Calculated properties

Calculations on AlB2-type YB2 in P6/mmm with r2SCAN, with independent particles yield an extinction coefficient k of the film at 365 nm of 1.65 and a n (film, λ = 365 nm) of 2.87. With r2SCAN, with independent particles, we obtain for MgPd4 in I4/m an extinction coefficient k of the film at 365 nm of 2.70 and a n (film, λ = 365 nm) of 1.83. Calculations on 2H-NbSe₂ in No. 194 with r2SCAN, with independent particles yield an extinction coefficient k of the film at 365 nm of 1.11 and a n (film, λ = 365 nm) of 3.27. With r2SCAN, with independent particles, we obtain for Cu3SiS4 in Pmn21 an extinction coefficient k of the film at 365 nm of 0.21 and a n (film, λ = 365 nm) of 3.17. With r2SCAN, with independent particles, we obtain for TlY₅Se₄ in No. 87 an extinction coefficient k of the film at 365 nm of 1.45 and a n (film, λ = 365 nm) of 1.81. With r2SCAN+rVV10, with independent particles, we obtain for Zr₂PSe₂ in No. 166 an extinction coefficient k of the film at 365 nm of 1.78 and a n (film, λ = 365 nm) of 3.08. Calculations on Ga2SiSe in I-42d with r2SCAN with the gap of HSE06, with independent particles yield an extinction coefficient k of the film at 365 nm of 1.36 and a n (film, λ = 365 nm) of 3.87. Calculations on Fe₉ZnGe₂ in No. 123 with r2SCAN, with independent particles yield an extinction coefficient k of the film at 365 nm of 2.70 and a n (film, λ = 365 nm) of 1.89. With r2SCAN, with independent particles, we obtain for Nb₃VS₆ in No. 182 an extinction coefficient k of the film at 365 nm of 1.60 and a n (film, λ = 365 nm) of 3.18. Calculations on Ti₂SnN in No. 194 with r2SCAN, with independent particles yield an extinction coefficient k of the film at 365 nm of 2.28 and a n (film, λ = 365 nm) of 2.79. With r2SCAN with the gap of HSE06, with independent particles, we obtain for Bi₃InTa₄O₁₆ in No. 1 an extinction coefficient k of the film at 365 nm of 0.00 and a n (film, λ = 365 nm) of 2.50. With r2SCAN, with independent particles, we obtain for V₄W₅Mo₂ in No. 12 an extinction coefficient k of the film at 365 nm of 2.97 and a n (film, λ = 365 nm) of 3.28. With r2SCAN, with independent particles, we obtain for Li₂Au₆Ga in No. 136 an extinction coefficient k of the film at 365 nm of 2.21 and a n (film, λ = 365 nm) of 1.53. Calculations on Pt₂HfIn in No. 225 with r2SCAN, with independent particles yield an extinction coefficient k of the film at 365 nm of 1.87 and a n (film, λ = 365 nm) of 3.07. Calculations on luzonite-type In₃GaAs₄ in No. 215 with r2SCAN+rVV10 with the gap of HSE06, with independent particles yield an extinction coefficient k of the film at 365 nm of 1.40 and a n (film, λ = 365 nm) of 3.37. Calculations on CoNb3Se6 in P6322 with r2SCAN, with independent particles yield an extinction coefficient k of the film at 365 nm of 1.67 and a n (film, λ = 365 nm) of 3.02.